Computed values

When Nb on Mg's site in Mg3CdTe4 (P-43m) (an ordered alloy) is calculated with HSE06 (remark: spin-orbit coupling matters here, and is left out; less sure for a partly filled d or f shell; the host's gap may be too narrow), the charge-state transition level (+1/0) referenced to the VBM is 1.87 eV and the donor ionization energy (+1/0) is 0.88 eV. We ran LAK on r2SCAN geometries on an O atom (bonded to 1 In and 3 Zn; 3.74 Å from the defect) at interstitial H (charge -1; as a hydroxyl; nearest metals In at 2.3 Å, Zn at 2.3 Å, Zn at 2.6 Å, In at 2.7 Å and In at 2.8 Å) in amorphous mixed oxide of indium, gallium and zinc in the atomic proportions 3:1:1 (remark: such values missed their lab check; a learned potential made the glass; it may ionize in a larger cell; metals trap two of the electrons, and in HSE06 such forms are almost never as stable as charge +1) and found that its ¹⁷O quadrupolar coupling constant C_Q is 1.57 MHz. We ran PBEsol on the band of the Si-Cl stretch of Cl bonded to Si (mixed with the antisymmetric Si-C stretch of C bonded to four Si; 2 modes per cell) at the reacting site after the step SiH2Cl2(g) → SiH2Cl* + Cl* (at the two atoms of one dimer (bare Si and bare C)) on Si(001)-(2×1) surface terminated with hydrogen except at the reaction site (cell area 2.4 nm²) (remark: the product may have lower forms) and found that its average length of the bonds undergoing the stretching vibration is 2.067 Å. We ran harmonic transition-state theory on rev-vdW-DF2 on AlI₃* → AlI₂* + I* on Al/Ir-terminated IrAl(110) with 4.9 I/nm² preadsorbed (surface cell area 1.02 nm²) (remark: this method missed its lab check on clean surfaces' barriers; any barrier to entering the layer is left out; may be too fast, as any rise to the separated fragments isn't counted) and found that its log₁₀ of the reaction probability per gas-surface collision at 300 °C, without blocking by the layer is -1.5. We ran LAK on r2SCAN geometries on Si-doped GaAlAs₂ (P-4m2, 6.25% of Al sites substituted, 6.8×10²⁰ cm⁻³) (ordered alloy, neutral dopants in a periodic supercell, undoped r2SCAN lattice parameters, without SOC) (remark: not checked against measurements) and found that its Fermi energy referenced to the CBM (RBA, dopant-free host, same electron density) is 0.391 eV and its electronic density of states at EF from the undoped band structure, rigidly filled with the same number of conduction electrons is 5.3e+21 per eV per cm³. We ran DD-PBE0 on one F atom replacing one O atom in amorphous In-Ga-Zn oxide (In:Ga:Zn atomic ratio 1:4:1) (O site with initial bond lengths O–Ga 1.82, 2.03, 2.18 Å and O–In 2.34 Å, Fermi level at the CBM, chemical potentials from ½F₂ and ½O₂) (remark: a learned potential made the glass; not checked against measurements; one site in one model) and found that its formation energy in charge state +1 is 0.32 eV and its formation energy in charge state -1 is -0.14 eV. When a complex of a Ga vacancy and In-site W in indium gallium zinc oxide (P2/m, No. 10) (cations ordered, In site, first shell of 6 O with mean distance 2.19 Å, m_tot = 1 μB at q = +1 and 0 μB at q = 0, metastable (not lowest-energy) state at q = +1) is calculated with HSE06 (remark: the same atoms are lower as another defect; such values missed their lab check), the emission linewidth at 0 K for electron capture by the +1 charge state is 0.48 eV. When a Ga atom (bonded to 4 O at 1.83 to 1.85 Å) in am-Ga₂O₃ (pristine structure from quench run 8) is calculated with HSE06 on r2SCAN geometries (remark: such values missed their lab check; a learned potential made the glass), the ⁷¹Ga C_Q is 15.2 MHz. We ran r2SCAN on Al₃Hf (I4/mmm, No. 139) (Strukturbericht D0_22) (remark: not checked against measurements) and found that its bulk ballistic conductance per unit area along [010] at 300 K is 0.521 ×10¹⁵ S/m². We ran ωB97M-V/SMD//B3LYP-D4 with 12 explicit outer waters on the aqueous equilibrium [Ca(C6H5O2)(H2O)5]⁺ + H2O ⇌ [Ca(C6H4O2)(H2O)6] + H⁺ (ligand, in any protonation state: catecholate) (remark: this method missed its lab check; the method's mean absolute error on like measurements is 1.6 log units) and found that its acid dissociation exponent at 25 °C is 9.6 and its ΔrG° at 25 °C is 54.9 kJ mol⁻¹. We ran PBE0-D3(BJ)//ωB97X-D3(BJ) on gaseous Rh(OH)2Cl and found that its ΔEST (triplet minus singlet) is 11.7 kJ mol⁻¹. We ran r2SCAN+rVV10 on GaSe monolayer, free-standing, with one top-side Se point vacancy and one V atom (remark: this method missed its lab check) and found that its adsorption energy at the most stable site, relative to the isolated atom (positive = bound) is 4.34 eV, its relative energy of the permeation transition state (reference: isolated atom) is -1.51 eV, its energy at the most stable site relative to bulk V is 0.57 eV, its energy change on moving one V atom from the bulk to the transition state for crossing the sheet is 3.40 eV, its most favourable site energy, adatom on the perfect sheet taken as zero is -3.27 eV and its energy of the penetration transition state referenced to the adatom on the pristine sheet is -0.44 eV. When the ligand transfer F* + AlCl2(CH3) → Cl* + AlFCl(CH3), which hands Cl to a top Al atom (originally bonded to 2 O and 2 F) on fluorinated α-Al2O3(0001), with 10.2 F per nm² (1.37 nm² cell) is calculated with rev-vdW-DF2//r2SCAN+rVV10 (remark: not checked against measurements; the starting site has a lower form), the energy of the most stable bound configuration located relative to reactants at infinite separation is -1.64 eV and the reaction energy from the most stable bound state found to the separated products is 1.59 eV. We ran HSE06-D3//r2SCAN+rVV10 on Zr(NMe2)4 adsorbed on aminated monoclinic HfO2(001), with 3.8 bridging NH2 and 3.8 bridging OH per nm² (molecular adsorption, coverage 0.95 nm⁻²) (remark: not checked against measurements; partly dissociated, with a bond stretched by over 18%; the surface is metastable, as it has a lower form) and found that its ΔE_ads (negative means binding) is -1.72 eV. When interstitial O diffusion in molybdenum mononitride (Pnma, No. 62) (resting configuration: O substituting for N, displaced N atom pushed off its site, minimum-diffusivity direction [100]) is calculated with r2SCAN + harmonic transition-state theory (remark: not checked against measurements; the lowest interstitial has a host atom off its site, which may take a high barrier to reach; in the undisturbed crystal it would dissolve less, bind to vacancies much more strongly and perhaps move faster; the small cell strains the saddle, raising its energy; one saddle of the network is mostly a move of host atoms, with an assumed prefactor; one hop wasn't confirmed by a DFT saddle, so a barrier may be higher; a lower path may have been missed; most of the impurity would be trapped at vacancies, so a measured diffusivity would be lower; reaching this path from the most stable site may cost more), the log10 of the diffusion coefficient in m²/s at 100 °C is -50.1, the log10 of the diffusion coefficient in m²/s at 400 °C is -30.8, the log10 of the diffusion coefficient in m²/s at 800 °C is -22.0, the effective activation energy of diffusivity, −kB d(ln D)/d(1/T), at 400 °C is 3.19 eV and the log10 D0 (D0 in m²/s, T = 400 °C) is -7.0. When the reactant complex of the gas-phase abstraction Ti(N(CH3)2)2Cl2 + H → Ti(N(CH3)2)2Cl + HCl (doublet) is calculated with PW6B95-D3(BJ)//ωB97X-D3(BJ) (remark: not checked against measurements), the H(298 K) − ΣH(free reactants, 298 K) is -27.5 kJ mol⁻¹.